First-principles data

When the reaction H2S → SH* + H* (dissociative adsorption) on O(2×1)/Mo(110) (θ = 0.50 ML, threefold hollow) (1.12 nm² slab cell) is calculated with r²SCAN+rVV10, the Bader charge of the reacting Mo atom at the transition state is 0.71 e, the Bader charge of the reacting O atom at the transition state is -1.14 e, the Bader charge of the reacting S atom at the transition state is -0.30 e and the Bader charge of the reacting H atom at the transition state is 0.36 e.